{"compound": "diamond cubic silicon", "space_group": "Fd-3m", "system": "complex of substitutional Al and the C interstitial (Al_Si–C_i), charge 0, spin 1/2, about C2v symmetry, nucleus: C with 2 Si at 1.82 Å and 1 Al at 1.88 Å, part of the defect and with the most spin", "method": "DFT-HSE06", "principal ¹³C hyperfine coupling constant of smallest magnitude [MHz]": 5.26, "middle principal component of the carbon-13 HFC tensor (ordered by magnitude) [MHz]": 6.86, "largest-magnitude principal value of the ¹³C hyperfine tensor [MHz]": 158, "core contribution to A_iso(¹³C) [MHz]": -60.1}
{"compound": "C", "space_group": "Fd-3m", "system": "vacancy of C next to a vacancy of C, charge +1, spin 1/2, about Cs symmetry, nucleus: C with 4 C at 1.54 to 1.56 Å, 4.4 Å from the atom with the most spin", "method": "DFT-HSE06", "remark": "may be spin-contaminated", "principal ¹³C hyperfine coupling constant of smallest magnitude [MHz]": -13.5, "middle principal component of the carbon-13 HFC tensor (ordered by magnitude) [MHz]": -13.7, "largest-magnitude principal value of the ¹³C hyperfine tensor [MHz]": -21.6, "core contribution to A_iso(¹³C) [MHz]": 2.83}
{"compound": "4H-SiC", "space_group": "P63mc", "system": "Mg on Si's site, 4H polytype, charge -1, spin 1/2, on the quasi-cubic site of Si, about Cs symmetry, nucleus: C with 4 Si at 1.88 to 1.90 Å, 2.88 Å from the atom with the most spin, mean of 2 alike", "method": "DFT-HSE06", "principal ¹³C hyperfine coupling constant of smallest magnitude [MHz]": 4.83, "middle principal component of the carbon-13 HFC tensor (ordered by magnitude) [MHz]": 5.03, "largest-magnitude principal value of the ¹³C hyperfine tensor [MHz]": 26.0, "core contribution to A_iso(¹³C) [MHz]": -7.75}
{"compound": "sinoite (disilicon dinitride oxide)", "system": "complex of a C substitutional on N and a vacant N site (C_N–Va_N), charge +3, spin 1/2, about C1 symmetry, nucleus: C with 3 Si at 1.75 to 1.85 Å, part of the defect and with the most spin", "method": "DFT-HSE06", "principal ¹³C hyperfine coupling constant of smallest magnitude [MHz]": 5.13, "middle principal component of the carbon-13 HFC tensor (ordered by magnitude) [MHz]": 6.27, "largest-magnitude principal value of the ¹³C hyperfine tensor [MHz]": 212, "core contribution to A_iso(¹³C) [MHz]": -78.9}